According to DFT-LDA, a sheet of SnGeSe4 in P2/m (4 layers) has a computed electronic band gap of 0.00 eV.